Relaxed structures from a DFT study of the reaction InCl(g) → InCl* (adsorption of a growth species) on clean GaAs(111)A-2×2

They can include metastable forms and reference structures, such as a clean host or a free molecule. Learned potentials proposed many of the starting structures, and made any amorphous part.

A slab (As48ClGa45H9In), relaxed in r2SCAN+rVV10 with the first 33 atoms held:
104
Lattice="13.834 0 0 6.917 11.9806 0 0 0 30" pbc="T T F"
H 6.917 0 6
H 3.458 1.997 6
H 10.375 1.997 6
H 13.834 3.994 6
H 3.459 5.99 6
H 10.376 5.99 6
H 6.917 7.987 6
H 10.376 9.984 6
H 17.293 9.984 6
As 0 0 7.53
As 6.917 0 7.53
As 3.458 1.997 7.53
As 10.375 1.997 7.53
As 6.917 3.994 7.53
As 13.834 3.994 7.53
As 3.459 5.99 7.53
As 10.376 5.99 7.53
As 6.917 7.987 7.53
As 13.834 7.987 7.53
As 10.376 9.984 7.53
As 17.293 9.984 7.53
Ga 2.306 0 8.345
Ga 9.223 0 8.345
Ga 5.764 1.997 8.345
Ga 12.681 1.997 8.345
Ga 2.306 3.994 8.345
Ga 9.223 3.994 8.345
Ga 5.764 5.99 8.345
Ga 12.681 5.99 8.345
Ga 9.223 7.987 8.345
Ga 16.14 7.987 8.345
Ga 5.764 9.984 8.345
Ga 12.681 9.984 8.345
As 2.352 0.002 10.792
As 9.221 0.002 10.77
As 5.729 1.949 10.794
As 12.656 2.049 10.797
As 9.281 4 10.794
As 16.138 3.995 10.767
As 5.742 6.029 10.795
As 12.656 5.951 10.792
As 9.221 7.989 10.767
As 16.198 7.985 10.793
As 5.736 9.932 10.793
As 12.647 10.032 10.797
Ga 8.054 2.023 11.546
Ga 11.553 0 11.553
Ga 1.145 1.983 11.574
Ga 4.626 3.991 11.571
Ga 8.064 5.976 11.573
Ga 14.977 6.009 11.563
Ga 11.544 7.987 11.573
Ga 8.058 10.001 11.564
Ga 14.974 9.961 11.553
Ga 4.598 0 11.724
Ga 11.534 4.005 11.724
Ga 4.617 7.976 11.721
As 11.533 0 14.015
As 1.167 2.012 14.034
As 8.055 2.022 14.004
As 4.585 3.992 14.03
As 8.085 6.012 14.032
As 14.989 5.986 14.018
As 11.508 7.984 14.032
As 8.073 9.979 14.019
As 14.985 9.981 14.016
As 4.628 7.957 14.148
As 11.545 4.016 14.152
As 11.499 11.977 14.153
Ga 0.016 0 14.819
Ga 6.928 0.01 14.804
Ga 10.361 1.991 14.804
Ga 6.903 4.018 14.812
Ga 13.826 7.975 14.818
Ga 17.295 9.98 14.813
Ga 13.872 3.999 14.935
Ga 17.267 5.965 14.936
Ga 6.95 7.997 14.937
Ga 10.351 9.954 14.938
Ga 3.451 2.015 14.959
Ga 10.365 6.007 14.956
As 0.047 0.01 17.33
As 6.846 0.016 17.293
As 10.391 2.064 17.293
As 6.877 4.057 17.316
As 13.797 7.948 17.329
As 17.318 9.94 17.312
Ga 12.78 2.166 17.36
As 14.185 4.071 17.423
As 3.321 5.674 17.419
Ga 5.64 6.2 17.369
As 10.242 6.331 17.45
As 7.256 7.942 17.42
As 10.126 9.72 17.424
Ga 12.478 9.979 17.357
Ga 2.517 0.013 17.456
As 3.229 2.283 17.45
Ga 9.284 4.168 17.54
Ga 12.564 5.808 17.476
Ga 16.206 7.834 17.538
Ga 5.58 2.026 17.574
Ga 5.862 9.846 17.576
In 9.211 0.013 18.371
Cl 9.221 0.001 20.728

A slab (As48ClGa45H9In), relaxed in r2SCAN+rVV10 with the first 33 atoms held:
104
Lattice="13.834 0 0 6.917 11.9806 0 0 0 30" pbc="T T F"
H 6.917 0 6
H 3.458 1.997 6
H 10.375 1.997 6
H 13.834 3.994 6
H 3.459 5.99 6
H 10.376 5.99 6
H 6.917 7.987 6
H 10.376 9.984 6
H 17.293 9.984 6
As 0 0 7.53
As 6.917 0 7.53
As 3.458 1.997 7.53
As 10.375 1.997 7.53
As 6.917 3.994 7.53
As 13.834 3.994 7.53
As 3.459 5.99 7.53
As 10.376 5.99 7.53
As 6.917 7.987 7.53
As 13.834 7.987 7.53
As 10.376 9.984 7.53
As 17.293 9.984 7.53
Ga 2.306 0 8.345
Ga 9.223 0 8.345
Ga 5.764 1.997 8.345
Ga 12.681 1.997 8.345
Ga 2.306 3.994 8.345
Ga 9.223 3.994 8.345
Ga 5.764 5.99 8.345
Ga 12.681 5.99 8.345
Ga 9.223 7.987 8.345
Ga 16.14 7.987 8.345
Ga 5.764 9.984 8.345
Ga 12.681 9.984 8.345
As 2.36 0.001 10.797
As 9.22 0.001 10.767
As 5.733 1.952 10.796
As 12.655 2.047 10.793
As 9.277 3.995 10.796
As 16.139 3.996 10.767
As 12.651 5.945 10.797
As 5.739 6.035 10.792
As 9.22 7.991 10.767
As 16.193 7.986 10.793
As 19.57 9.938 10.792
As 12.65 10.032 10.794
Ga 11.551 0.001 11.556
Ga 1.144 1.982 11.566
Ga 8.057 2.016 11.563
Ga 4.629 3.995 11.566
Ga 8.061 5.976 11.567
Ga 14.975 6.008 11.568
Ga 11.545 7.989 11.565
Ga 8.058 10.003 11.567
Ga 14.972 9.965 11.557
Ga 11.528 3.993 11.726
Ga 4.615 7.981 11.713
Ga 11.528 11.979 11.726
As 8.072 1.992 14.017
As 14.994 2.012 14.019
As 4.591 3.997 14.02
As 8.076 6.009 14.019
As 14.992 5.981 14.02
As 11.51 7.988 14.02
As 8.075 9.974 14.02
As 15.002 9.989 14.007
As 18.432 11.968 14.005
As 4.611 0 14.147
As 11.527 3.992 14.146
As 4.618 7.977 14.124
Ga 13.831 0.004 14.799
Ga 6.911 4.004 14.802
Ga 13.83 7.991 14.799
Ga 3.446 2.021 14.93
Ga 10.363 1.961 14.898
Ga 13.858 3.996 14.93
Ga 10.36 6.011 14.93
Ga 17.278 5.976 14.932
Ga 6.938 7.992 14.933
Ga 10.36 9.963 14.93
Ga 17.29 9.985 14.917
Ga 13.868 11.973 14.899
As 13.827 0.003 17.297
As 6.904 4.016 17.295
As 13.831 7.993 17.297
Ga 2.476 0.015 17.447
As 7.155 0.004 17.401
As 10.249 1.787 17.4
As 3.29 2.271 17.415
As 14.125 4.014 17.418
Ga 12.582 5.847 17.449
As 17.132 5.768 17.421
As 10.221 6.268 17.415
As 7.19 8.011 17.419
As 10.208 9.742 17.418
As 17.125 10.273 17.378
Ga 5.65 1.878 17.455
Ga 12.62 2.152 17.463
Ga 9.38 4.028 17.454
Ga 5.659 6.169 17.45
Ga 16.318 8.024 17.459
Ga 19.476 9.846 17.456
Ga 12.573 10.11 17.463
In 8.532 1.174 19.991
Cl 16.61 11.082 20.669

A slab (As48ClGa45H9In), relaxed in r2SCAN+rVV10 with the first 33 atoms held:
104
Lattice="13.834 0 0 6.917 11.9806 0 0 0 30" pbc="T T F"
H 6.917 0 6
H 3.458 1.997 6
H 10.375 1.997 6
H 13.834 3.994 6
H 3.459 5.99 6
H 10.376 5.99 6
H 6.917 7.987 6
H 10.376 9.984 6
H 17.293 9.984 6
As 0 0 7.53
As 6.917 0 7.53
As 3.458 1.997 7.53
As 10.375 1.997 7.53
As 6.917 3.994 7.53
As 13.834 3.994 7.53
As 3.459 5.99 7.53
As 10.376 5.99 7.53
As 6.917 7.987 7.53
As 13.834 7.987 7.53
As 10.376 9.984 7.53
As 17.293 9.984 7.53
Ga 2.306 0 8.345
Ga 9.223 0 8.345
Ga 5.764 1.997 8.345
Ga 12.681 1.997 8.345
Ga 2.306 3.994 8.345
Ga 9.223 3.994 8.345
Ga 5.764 5.99 8.345
Ga 12.681 5.99 8.345
Ga 9.223 7.987 8.345
Ga 16.14 7.987 8.345
Ga 5.764 9.984 8.345
Ga 12.681 9.984 8.345
As 2.357 0.003 10.794
As 9.222 0.001 10.765
As 5.733 1.95 10.794
As 12.657 2.047 10.796
As 2.305 3.992 10.768
As 9.279 3.999 10.792
As 12.654 5.945 10.796
As 5.737 6.033 10.796
As 9.221 7.99 10.767
As 16.198 7.98 10.79
As 5.737 9.937 10.796
As 12.651 10.034 10.793
Ga 14.979 9.958 11.544
Ga 11.549 0.003 11.556
Ga 1.145 1.981 11.575
Ga 8.058 2.02 11.552
Ga 4.628 3.991 11.575
Ga 8.06 5.977 11.567
Ga 14.978 6.004 11.566
Ga 11.547 7.989 11.563
Ga 8.061 10.003 11.567
Ga 4.605 0.002 11.726
Ga 11.529 3.995 11.724
Ga 4.614 7.984 11.722
As 11.523 0.004 14.013
As 1.186 2.01 14.028
As 8.065 1.997 14.001
As 4.591 3.982 14.028
As 8.073 5.999 14.018
As 14.997 5.974 14.021
As 11.51 7.991 14.018
As 8.079 9.974 14.022
As 14.991 9.987 13.991
As 4.6 0.005 14.142
As 11.531 3.999 14.146
As 4.616 7.979 14.142
Ga 0.011 0.01 14.798
Ga 6.905 3.996 14.818
Ga 13.832 7.983 14.79
Ga 10.349 1.976 14.882
Ga 13.866 3.984 14.925
Ga 3.449 5.961 14.933
Ga 10.358 6.017 14.924
Ga 6.948 7.987 14.927
Ga 10.364 9.967 14.935
Ga 17.276 10.006 14.874
Ga 13.856 11.977 14.856
Ga 3.464 2.014 14.997
As 0.015 0.006 17.303
As 7.07 0.012 17.297
As 6.892 3.994 17.287
As 13.828 7.976 17.296
As 10.259 1.868 17.384
As 3.314 2.264 17.447
As 14.147 4.009 17.416
As 3.327 5.728 17.422
Ga 12.587 5.823 17.442
As 10.241 6.291 17.41
As 7.22 7.989 17.415
As 10.2 9.734 17.423
As 17.181 10.179 17.371
Ga 2.515 0.029 17.481
Ga 12.641 2.153 17.47
Ga 9.33 4.085 17.475
Ga 5.694 6.141 17.462
Ga 16.299 7.951 17.454
Ga 5.717 9.84 17.458
Ga 12.563 10.095 17.462
Ga 5.663 1.887 17.956
In 9.011 0.081 19.406
Cl 6.051 1.864 20.162

A slab (As48ClGa45H9In), relaxed in r2SCAN+rVV10 with the first 33 atoms held:
104
Lattice="13.834 0 0 6.917 11.9806 0 0 0 30" pbc="T T F"
H 6.917 0 6
H 3.458 1.997 6
H 10.375 1.997 6
H 13.834 3.994 6
H 3.459 5.99 6
H 10.376 5.99 6
H 6.917 7.987 6
H 10.376 9.984 6
H 17.293 9.984 6
As 0 0 7.53
As 6.917 0 7.53
As 3.458 1.997 7.53
As 10.375 1.997 7.53
As 6.917 3.994 7.53
As 13.834 3.994 7.53
As 3.459 5.99 7.53
As 10.376 5.99 7.53
As 6.917 7.987 7.53
As 13.834 7.987 7.53
As 10.376 9.984 7.53
As 17.293 9.984 7.53
Ga 2.306 0 8.345
Ga 9.223 0 8.345
Ga 5.764 1.997 8.345
Ga 12.681 1.997 8.345
Ga 2.306 3.994 8.345
Ga 9.223 3.994 8.345
Ga 5.764 5.99 8.345
Ga 12.681 5.99 8.345
Ga 9.223 7.987 8.345
Ga 16.14 7.987 8.345
Ga 5.764 9.984 8.345
Ga 12.681 9.984 8.345
As 2.357 0.002 10.794
As 9.221 0.001 10.766
As 5.733 1.95 10.794
As 12.657 2.047 10.795
As 2.305 3.992 10.768
As 9.279 3.998 10.793
As 12.654 5.946 10.796
As 5.738 6.032 10.796
As 9.222 7.989 10.767
As 16.198 7.981 10.79
As 5.738 9.937 10.796
As 12.651 10.034 10.793
Ga 14.978 9.958 11.545
Ga 11.55 0.003 11.556
Ga 1.145 1.98 11.575
Ga 8.058 2.02 11.554
Ga 4.628 3.991 11.575
Ga 8.061 5.976 11.567
Ga 14.978 6.004 11.565
Ga 11.547 7.989 11.564
Ga 8.061 10.003 11.567
Ga 4.605 0.002 11.727
Ga 11.529 3.995 11.724
Ga 4.615 7.983 11.72
As 11.523 0.005 14.012
As 1.185 2.01 14.027
As 8.065 1.996 14.002
As 4.592 3.982 14.028
As 8.073 5.997 14.018
As 14.996 5.974 14.021
As 11.51 7.991 14.019
As 8.079 9.973 14.022
As 14.989 9.988 13.992
As 4.601 0.005 14.142
As 11.532 3.999 14.146
As 4.616 7.978 14.141
Ga 0.011 0.01 14.798
Ga 6.905 3.995 14.82
Ga 13.832 7.984 14.79
Ga 10.349 1.976 14.881
Ga 13.866 3.984 14.925
Ga 3.449 5.961 14.932
Ga 10.359 6.016 14.925
Ga 6.948 7.986 14.926
Ga 10.365 9.967 14.936
Ga 17.276 10.005 14.868
Ga 13.856 11.978 14.863
Ga 3.465 2.014 14.995
As 0.016 0.007 17.303
As 7.07 0.015 17.304
As 6.892 3.993 17.288
As 13.827 7.978 17.296
As 10.262 1.87 17.384
As 3.312 2.266 17.443
As 14.15 4.01 17.415
As 3.328 5.726 17.421
Ga 12.588 5.823 17.443
As 10.242 6.29 17.41
As 7.223 7.987 17.414
As 10.201 9.735 17.423
As 17.186 10.171 17.364
Ga 2.518 0.029 17.481
Ga 12.645 2.155 17.47
Ga 9.329 4.085 17.477
Ga 5.695 6.14 17.464
Ga 16.296 7.947 17.454
Ga 5.723 9.84 17.457
Ga 12.564 10.098 17.466
Ga 5.66 1.889 17.963
In 9.042 0.051 19.385
Cl 6.001 1.872 20.171

A slab (As48ClGa45H9In), relaxed in r2SCAN+rVV10 with the first 33 atoms held:
104
Lattice="13.834 0 0 6.917 11.9806 0 0 0 30" pbc="T T F"
H 6.917 0 6
H 3.458 1.997 6
H 10.375 1.997 6
H 13.834 3.994 6
H 3.459 5.99 6
H 10.376 5.99 6
H 6.917 7.987 6
H 10.376 9.984 6
H 17.293 9.984 6
As 0 0 7.53
As 6.917 0 7.53
As 3.458 1.997 7.53
As 10.375 1.997 7.53
As 6.917 3.994 7.53
As 13.834 3.994 7.53
As 3.459 5.99 7.53
As 10.376 5.99 7.53
As 6.917 7.987 7.53
As 13.834 7.987 7.53
As 10.376 9.984 7.53
As 17.293 9.984 7.53
Ga 2.306 0 8.345
Ga 9.223 0 8.345
Ga 5.764 1.997 8.345
Ga 12.681 1.997 8.345
Ga 2.306 3.994 8.345
Ga 9.223 3.994 8.345
Ga 5.764 5.99 8.345
Ga 12.681 5.99 8.345
Ga 9.223 7.987 8.345
Ga 16.14 7.987 8.345
Ga 5.764 9.984 8.345
Ga 12.681 9.984 8.345
As 9.222 0.003 10.768
As 5.74 1.947 10.795
As 12.65 2.044 10.794
As 9.274 3.993 10.794
As 16.138 3.994 10.766
As 12.65 5.941 10.793
As 5.738 6.038 10.795
As 9.222 7.987 10.767
As 16.198 7.994 10.79
As 19.571 9.942 10.796
As 12.655 10.029 10.796
As 9.278 11.977 10.793
Ga 14.978 6.017 11.546
Ga 11.545 0.002 11.575
Ga 1.142 1.975 11.554
Ga 8.061 2.014 11.575
Ga 4.633 3.99 11.555
Ga 8.062 5.972 11.567
Ga 11.547 7.985 11.564
Ga 8.06 9.999 11.567
Ga 14.978 9.971 11.565
Ga 11.522 3.991 11.727
Ga 4.615 7.99 11.72
Ga 11.529 11.979 11.724
As 11.508 0.012 14.028
As 8.102 1.984 14.027
As 14.982 1.999 14.003
As 4.606 3.989 14.011
As 8.079 6.002 14.022
As 14.989 5.986 13.992
As 11.51 7.984 14.019
As 8.073 9.978 14.019
As 14.996 10 14.021
As 11.519 3.989 14.142
As 4.617 7.996 14.14
As 11.531 11.976 14.146
Ga 13.822 -0.001 14.82
Ga 6.928 3.984 14.797
Ga 13.833 7.991 14.791
Ga 6.949 0.01 14.924
Ga 3.432 2.017 14.882
Ga 13.856 3.996 14.864
Ga 10.366 6.006 14.936
Ga 17.276 5.969 14.868
Ga 6.948 7.988 14.926
Ga 10.358 9.957 14.925
Ga 17.284 10.013 14.931
Ga 10.381 1.979 14.994
As 13.808 0.007 17.289
As 6.933 3.992 17.303
As 13.987 3.983 17.305
As 13.827 8.002 17.297
As 10.227 1.728 17.443
As 3.347 2.125 17.384
As 3.35 5.803 17.364
As 10.203 6.24 17.423
As 7.223 7.991 17.414
As 10.24 9.685 17.411
Ga 12.587 10.155 17.443
As 17.163 10.249 17.42
As 14.15 11.968 17.415
Ga 5.729 1.841 17.47
Ga 9.435 3.964 17.48
Ga 12.565 5.879 17.467
Ga 5.723 6.137 17.456
Ga 16.296 8.027 17.453
Ga 5.696 9.837 17.464
Ga 9.328 11.89 17.477
Ga 12.575 2.108 17.964
In 15.962 3.946 19.383
Cl 12.911 2.122 20.172
